First-principles data

monoclinic YSc2Ga3N6 (C2), +1% biaxial strain in the (010) plane; GGA-PBEsol; d_max from N to its first coordination shell 2.363 Å; strain along the (010) plane normal -0.537 %
monoclinic ordered W0.6Mo0.4N (Cm), -1% biaxial strain in the (100) plane; r²SCAN; d_max from N to its first coordination shell 2.230 Å; strain along the (100) plane normal 0.946 %
orthorhombic disilicon dinitride oxide (Si2N2O) (Cmc21); DFT-LDA; d_max from N to its first coordination shell 1.723 Å
GeSi2N4 (P21/m), at 5 GPa; GGA-PBEsol; d_max from N to its first coordination shell 1.838 Å; relative change in volume ΔV/V0 -2.122 %
InAl3N4 (Cm), -1% uniaxial strain along [001]; GGA-PBEsol; d_max from N to its first coordination shell 2.118 Å; average strain perpendicular to the loading direction 0.268 %
Ga5N2As3 (C2), -2% biaxial strain in the (100) plane; GGA-PBEsol; d_max from N to its first coordination shell 2.023 Å; strain along the (100) plane normal 1.720 %
monoclinic Ta5NbN3 (Cm), +1% biaxial strain in the (001) plane; r²SCAN; d_max from N to its first coordination shell 2.187 Å; strain along the (001) plane normal -0.776 %
monoclinic Y2Sc2AlInN6 (P2/m), -1.5% biaxial strain in the (001) plane; r²SCAN; d_max from N to its first coordination shell 2.389 Å; strain along the (001) plane normal 0.709 %
orthorhombic YSc2In2N5 (Immm), +0.8% biaxial strain in the (001) plane; GGA-PBE; d_max from N to its first coordination shell 2.411 Å; strain along the (001) plane normal -0.420 %
FeOCl-type titanium nitride bromide, -4.5% uniaxial strain along [001]; PBE+D3(BJ); d_max from N to its first coordination shell 2.006 Å; average strain perpendicular to the loading direction 0.343 %
orthorhombic NbVN2 (Pmm2), +0.8% biaxial strain in the (001) plane; GGA-PBE; d_max from N to its first coordination shell 2.195 Å; strain along the (001) plane normal -0.420 %
Sc5AlN6 (P2/m), -3% uniaxial strain along [001]; GGA-PBEsol; d_max from N to its first coordination shell 2.242 Å; average strain perpendicular to the loading direction 0.598 %